Computed values

Q: What does DFT (PBEsol) give for cubic V3Si (remark: without LO-TO splitting)?
A: The top zone-centre optical mode is 353 cm^-1.